formula; symmetry; theory; result
Cu6AlO8Cl; R-3m; DFT-r2SCAN; "O 2p electron count per atom (filled states) 5.1; oxygen 2p band centre (filled states only, Fermi level at zero) -4.66 eV"
CePaS4; I41/amd; DFT-r2SCAN; "S 3p electron count per atom (filled states) 4.4; band center ε_3p − E_VBM of occupied S states -3.43 eV"
C4H8CuN2O4; P21/c; r2SCAN+rVV10; "N 2p electron count per atom (filled states) 4.0; band center ε_2p − E_VBM of occupied N states -6.04 eV; H 1s electron count per atom (filled states) 0.5; band center ε_1s − E_VBM of occupied H states -6.42 eV; Cu 3d electron count per atom (filled states) 9.3; band center ε_3d − E_VBM of occupied Cu states -2.19 eV"
La2PbS4; I-42d; DFT-r2SCAN; "Pb 6s electron count per atom (filled states) 1.9; band center ε_6s − E_VBM of occupied Pb states -6.44 eV; Pb 6p electron count per atom (filled states) 1.5; La 5d electron count per atom (filled states) 1.7; La 4f electron count per atom (filled states) 0.2; band center ε_4f − E_VBM of occupied La states -1.30 eV"
Rh2Ni2Ti3; C2/m; DFT-r2SCAN; "Ti 3d electron count per atom (filled states) 2.9; titanium 3d band centre (filled states only, Fermi level at zero) -2.54 eV; Ni 3d electron count per atom (filled states) 8.8; nickel 3d band centre (filled states only, Fermi level at zero) -2.17 eV; Rh 4d electron count per atom (filled states) 8.3; rhodium 4d band centre (filled states only, Fermi level at zero) -3.49 eV"
RuNi12Fe3; P4/mmm; DFT-r2SCAN; "Fe 3d electron count per atom (filled states) 6.6; iron 3d band centre (filled states only, Fermi level at zero) -3.84 eV; Ni 3d electron count per atom (filled states) 8.8; nickel 3d band centre (filled states only, Fermi level at zero) -2.52 eV; Ru 4d electron count per atom (filled states) 7.4; ruthenium 4d band centre (filled states only, Fermi level at zero) -3.41 eV"
AlGa3Ca3; C2/m; DFT-r2SCAN; "Ga 4s electron count per atom (filled states) 1.3; gallium 4s band centre (filled states only, Fermi level at zero) -6.13 eV; Ga 4p electron count per atom (filled states) 2.9; gallium 4p band centre (filled states only, Fermi level at zero) -1.89 eV; Al 3p electron count per atom (filled states) 2.4; aluminum 3p band centre (filled states only, Fermi level at zero) -2.94 eV"
CoZr3Hf3As2; P-62m; DFT-r2SCAN; "Hf 5d electron count per atom (filled states) 3.1; hafnium 5d band centre (filled states only, Fermi level at zero) -1.91 eV; Zr 4d electron count per atom (filled states) 3.1; zirconium 4d band centre (filled states only, Fermi level at zero) -1.89 eV; Co 3d electron count per atom (filled states) 7.8; cobalt 3d band centre (filled states only, Fermi level at zero) -2.06 eV"
Ni2La2Sb; P4/mbm; DFT-r2SCAN; "La 5d electron count per atom (filled states) 2.3; lanthanum 5d band centre (filled states only, Fermi level at zero) -2.40 eV; La 4f electron count per atom (filled states) 0.2; lanthanum 4f band centre (filled states only, Fermi level at zero) -1.48 eV; Ni 3d electron count per atom (filled states) 8.9; nickel 3d band centre (filled states only, Fermi level at zero) -1.65 eV"
NaLi2NpO4; I-4m2; r2SCAN+U; "Np 6d electron count per atom (filled states) 1.7; band center ε_6d − E_VBM of occupied Np states -4.07 eV; Np 5f electron count per atom (filled states) 3.7; band center ε_5f − E_VBM of occupied Np states -1.60 eV; O 2p electron count per atom (filled states) 4.8; band center ε_2p − E_VBM of occupied O states -3.05 eV"
Ga6TiSc; P4/mmm; DFT-r2SCAN; "Sc 3d electron count per atom (filled states) 2.1; scandium 3d band centre (filled states only, Fermi level at zero) -2.59 eV; Ti 3d electron count per atom (filled states) 3.0; titanium 3d band centre (filled states only, Fermi level at zero) -2.16 eV; Ga 4s electron count per atom (filled states) 1.1; gallium 4s band centre (filled states only, Fermi level at zero) -6.82 eV"
Al2Au4MgSr; R-3m; DFT-r2SCAN; "Au 5d electron count per atom (filled states) 9.7; gold 5d band centre (filled states only, Fermi level at zero) -5.21 eV; Al 3p electron count per atom (filled states) 2.7; aluminum 3p band centre (filled states only, Fermi level at zero) -3.55 eV"
AlGa3Pd4; R3; DFT-r2SCAN; "Al 3p electron count per atom (filled states) 2.0; aluminum 3p band centre (filled states only, Fermi level at zero) -4.02 eV"
TiAcO3Cl; C2/m; DFT-r2SCAN; "Ac 6d electron count per atom (filled states) 1.1; band center ε_6d − E_VBM of occupied Ac states -2.37 eV; Ac 5f electron count per atom (filled states) 0.4; band center ε_5f − E_VBM of occupied Ac states -1.75 eV; Ti 3d electron count per atom (filled states) 1.9; band center ε_3d − E_VBM of occupied Ti states -2.55 eV"
Ca2CuTe4O10F2; P-1; r2SCAN+U; "O 2p electron count per atom (filled states) 5.1; band center ε_2p − E_VBM of occupied O states -2.40 eV; F 2p electron count per atom (filled states) 5.6; band center ε_2p − E_VBM of occupied F states -3.17 eV"
Rb3CaPb2F9; P-3m1; DFT-r2SCAN; "Rb 4p electron count per atom (filled states) 6.0; band center ε_4p − E_VBM of occupied Rb states -10.21 eV; Pb 6s electron count per atom (filled states) 1.9; band center ε_6s − E_VBM of occupied Pb states -5.00 eV; Pb 6p electron count per atom (filled states) 0.7; band center ε_6p − E_VBM of occupied Pb states -4.21 eV"